Simulation summary

compound, space group, functional, shear modulus [GPa], Young's modulus [GPa]
CsCuO, #141, r2SCAN, 6, 17
Ta₂CN, #194, r2SCAN, 205, 512
CdI2-type germanium diiodide, -, r²SCAN+rVV10, 11, 27
Al₃Te₅, #14, r2SCAN, 15, 36
TlAgPa2N4, P-3m1, r2SCAN, 39, 105
Re3H, R-3c, r2SCAN, 237, 590
monocalcium aluminate (CaAl₂O₄), #82, r2SCAN, 33, 86
CsRbTi₄V₆O₂₄, #148, r²SCAN+U, 42, 99
PdV₄O₉, #85, r²SCAN+U, 83.7, 211
nitrogen(III) fluoride (NF₃), #186, r2SCAN, 2, 5
Cs₃AlO₃, #14, r2SCAN, 10, 26
Sc₄SiPS₂, #139, PBEsol, 64, 159
Na₃BeF₅, #140, r2SCAN, 27, 69
Na₃Li₃As₂, #164, r2SCAN, 23, 55
Bi₄Ni₄O₁₁, #62, r²SCAN+U, 54.2, 138
BaMgAsH, #129, r2SCAN, 27, 66